Calculated properties

At the DFT-r2SCAN level, Ga<sub>2</sub>Nb (space group #62) shows a volume per atom of 16.1 Å³/atom.

According to r2SCAN+rVV10, CsKS2 (space group P63/mmc) has a magnetic moment of 0.00 Bohr magnetons per atom.

At the HSE (33% exact exchange) level, 1200 °C-grown AlN + 6% GaN alloy (anion share 1, Mg dopant at 10^16.2 atoms/cm³) shows an acceptor binding energy of 0.882 eV.

At the PBEsol level, HfO2: monoclinic HfO2 with 1 Ti added, and 1 Hf and 1 O removed, structure 1e9887 shows a ΔE vs. initial structure of -0.32 eV.

At the DFT-r2SCAN level, Rh<sub>2</sub>Te (space group #63) shows a volume per atom of 21.3 Å³/atom.

At the DFT-PBE level, the (102) surface of CsAu4Sn3 (space group P4/mmm) shows a work function φ of 3.66 eV.

At the DFT-HSE06 level, ZnSiCl (space group #164) shows a calculated E<sub>gap</sub> of 1.52 eV.

According to DFT-r2SCAN, Rh<sub>2</sub>SrGe<sub>2</sub> (space group #139) has a magnetic moment of 0.00 Bohr magnetons per atom.

At the r2SCAN+rVV10 level, PbNa<sub>2</sub>Cl<sub>4</sub> (space group #55) shows a volume per atom of 25.9 Å³/atom.

At the PBE level, Au/Pd(111) at −2% strain shows a d-band center relative to the Fermi level of -3.48 eV, a lowest second-layer exchange energy of 0.21 eV, an overpotential for ORR of 0.910 V and a dissolution potential U<sub>diss</sub> of 1.60 V.

According to r2SCAN+rVV10, Sn17BSe35F (space group Cm) has a ΔH<sub>f</sub> of -0.45 eV per atom.

According to DFT-HSE06, PdHfF8 (space group C2/m) has a calculated E<sub>gap</sub> of 2.75 eV.